Simulation summary

compound & symmetry & case & theory & remark & C$_{Q}$(⁶⁹Ga) [MHz] & integrated spin magnetization in the atom's Voronoi volume [electrons] \\
\hline
GaN & - & boron incorporated on the gallium sublattice, charge +1, spin 1/2, about C3v symmetry, nucleus: Ga with 4 N at 1.95 Å, 4.35 Å from the atom with the most spin, mean of 6 alike & DD-PBE0 on HSE06 geometries & - & 1.39 & 0.001 \\
beta-Ga$_{2}$O$_{3}$ & - & native gallium interstitial, charge +2, spin 1/2, about Cs symmetry, nucleus: Ga with 4 O at 1.86 to 2.00 Å and 1 Ga at 2.49 Å, part of the defect, 2.49 Å from the atom with the most spin & r²SCAN on HSE06 geometries & this charge is never the stable one & -20.7 & 0.162 \\
InGaZnO4 & P2/m & Al on Ga's site next to interstitial O, Ga and Zn ordered in rows, charge +1, spin 1/2, about Cs symmetry, nucleus: Ga with 5 O at 1.89 to 2.06 Å, 4.28 Å from the atom with the most spin & r²SCAN on HSE06 geometries & - & 14.0 & 0.000 \\